ferroelectric LiNbO$_3$ (R3c), Si$_{O}$ by HSE06 (remark: an unsure finite-size correction; the host's gap is unsure) => transition level (6+/4+) above E$_v$ 4.12 eV, transition level (6+/4+) below E$_c$ 1.11 eV
diamond cubic Si (Fd$\bar{3}$m), B$_{i}$, net spin 1 μB at charge 0 and 0 μB at charge -1 by DD-r2SCAN (remark: one charge is never the lowest (negative U)) => acceptor level (0/1−) above E$_v$ 0.81 eV, acceptor level (0/1−) below E$_c$ 0.34 eV; vs observed: Si (Fd-3m): defect level below the conduction band 0.45 eV (single crystal, for B, acceptor (-/0), interstitial B, electron-irradiated, DLTS), defect level below the conduction band 0.35 eV (for B, interstitial B, acceptor (-/0), negative-U)